Simulation summary

According to r2SCAN+rVV10, one H atom on free-standing graphene with a 21.8° tilt boundary of pentagons and heptagons (at the transition state for passing through) (remark: bonds of the sheet break open) has a distance from the sheet's mid-plane of 0.03 Å, a Bader charge of H of 0.13 e, a magnetic moment in the PAW sphere of H of 0.02 μB, a shortest distance from the guest H to the sheet's C of 1.13 Å, a largest displacement of an atom of the sheet of 1.13 Å and a deformation energy of the sheet of 4.12 eV.

According to DFT-HSE06, the Ni_Zr defect in monoclinic zirconium dioxide (charge +1, spin 1/2, about C1 symmetry) (remark: a lower, rearranged state exists) has a net spin on all the Ni atoms of -0.05 electrons, a net spin on all the O atoms of 1.07 electrons and a net spin on all the Zr atoms of -0.02 electrons.

At the DFT-HSE06 level, the (N_O–W_In) defect complex in IGZO (P2/m) (Ga and Zn ordered in rows, charge +1, spin 1/2, on the In site with 6 O at a mean 2.19 Å and the O site with 1 Ga and 3 In at a mean 2.15 Å, about Cs symmetry, nucleus: In with 6 O at 2.15 to 2.23 Å, 3.32 Å from the atom with the most spin, mean of 2 alike) (remark: sensitive to the k-mesh; the isotropic part lacks core polarization) shows a principal ¹¹⁵In hyperfine value (smallest in size) of 520 MHz, a principal ¹¹⁵In hyperfine value (middle in size) of 522 MHz and a principal ¹¹⁵In hyperfine value (largest in size) of 540 MHz.

At the HISS level, a Ga dangling bond (backed by three N) with added SH near the interface of HfO2 on GaN(0001) (0.7 Å into the GaN from interface 1, the Ga face, (0001), of GaN against HfO2) (remark: one site in one model; the site was built around H, so may be tight; a lower structure may be missing; the passivant also bonds to other atoms; its depth differs with its charge; not checked against measurements) shows a passivation reaction energy (negative if exothermic) exchanging atoms with orthorhombic S8 and H2 molecules (Fermi level at mid-gap of GaN) of -0.98 eV and a passivation reaction energy (negative if exothermic) from H2S, releasing 1/2 H2 (Fermi level at mid-gap of GaN) of -0.48 eV.

According to harmonic transition-state theory on r2SCAN+rVV10//rev-vdW-DF2, the reaction CH2C* → CHC* + H* on Al-terminated NiAl(100) (remark: the same calculation in rev-vdW-DF2 missed its lab check on barriers) has a log10 of the forward rate constant in s⁻¹ (200 °C) of 4.3, a log10 of the forward rate constant in s⁻¹ (300 °C) of 5.8, a log10 of the forward rate constant in s⁻¹ (400 °C) of 6.9 and a log10 of the backward rate constant in s⁻¹ (300 °C, per site at unit coverages) of 4.7.

According to r2SCAN+rVV10, the reaction Ge-Se + H2O → Ge-OH + H-Se of one molecule with one Ge-Se bond in GeSe2 glass (at one 2.34 Å bond picked for a low transition state, with the attacked Ge bonded to 4 Se, and the leaving Se to 2 Ge at an angle of 103° to the bond) (remark: barely checked against measurements; a learned potential made the glass; probably about 0.2 eV too low, to judge by coupled cluster on molecules; the highest of 2 saddles) has a transition-state energy (relative to the free gas and the empty glass) of 0.33 eV and an activation barrier (from the molecule's lowest state beside the bond) of 0.33 eV.

At the PBE0-D3(BJ) on r2SCAN+rVV10 geometries level, the reaction Sn-O + NH3 → Sn-NH2 + H-O of one molecule with one Sn-O bond in SnO2 glass (at one 2.05 Å bond picked for a low transition state, with the attacked Sn bonded to 5 O, and the leaving O to 3 Sn at angles of 106° and 126° to the bond) (remark: a learned potential made the glass; the attacked bond doesn't fully break) shows a computed gap of the cell at Γ (at the transition state) of 3.08 eV and a computed gap of the cell at Γ (in the product) of 3.02 eV.

At the ωB97M-V//ωB97X-D3(BJ) level, the gas-phase ion-pair formation e⁻ + Co(MeCp)(chd) → Co(chd)⁺ + MeCp⁻ + e⁻ (chd: 1,3-cyclohexadiene) (remark: not checked against measurements) shows a thermochemical threshold energy at 0 K of 8.10 eV.

According to DFT-r2SCAN, an O atom (bonded to 4 In; 3.97 Å from the defect) at interstitial H (charge +1; as a hydroxyl; nearest metals In at 2.6 Å, In at 2.6 Å, In at 2.6 Å, In at 2.8 Å and In at 3.4 Å) in a-In-Zn-O (cation ratio In:Zn = 5:1) (remark: such values missed their lab check; a learned potential made the glass) has a quadrupole coupling C_Q of ¹⁷O of 1.53 MHz and a field-gradient asymmetry η of 0.39.

According to LAK on r2SCAN geometries, a Zn atom (bonded to 4 O; 2.55 Å from the defect) at an O vacancy (charge +2; the missing O was bonded to 4 Zn; nearest metals Zn at 2.1 Å, Zn at 2.4 Å, Zn at 2.6 Å, Zn at 3.0 Å and Ga at 3.2 Å) in a-Ga-Zn-O (cation ratio Ga:Zn = 1:5) (remark: such values missed their lab check; a learned potential made the glass; includes a lasting rearrangement of the glass; the sign means little, as η is near 1) has a quadrupole coupling C_Q of ⁶⁷Zn of 38.1 MHz.

At the r2SCAN+rVV10//rev-vdW-DF2 level, the reaction Mo(PhMe)2* → Mo(PhMe)* + PhMe* on Mo(110) precovered with 9.1 H per nm² (1.75 nm² cell) (remark: the same calculation in rev-vdW-DF2 missed its lab check on clean surfaces' barriers; the path may rise further; only an estimate, as no saddle converged) shows an activation barrier from the adsorbed reactant of 0.73 eV.

According to ωB97M-V//r2SCAN+rVV10, the etch step *HfF4 + HCl(g) → *HfF4-Cl + H (on 1 O), where Cl is shared with Hf (HCl splitting its H-Cl bond) on a-HfO2 with an areal fluorine density of 6.7×10¹⁴ cm⁻² (at a site where one Hf atom starts bonded to O at 1.96, O at 2.03, O at 2.03, F at 2.16, F at 2.18, F at 2.25, F at 2.43 Å, 1.19 nm² cell) (remark: not checked against measurements; one patch of a glass that a learned potential made; one site of one small amorphous model; other bonds change too; the product isn't quite the equation's; the surface is metastable, as it has a lower form) has a reaction energy (from the separated reactants to the product) of -1.17 eV.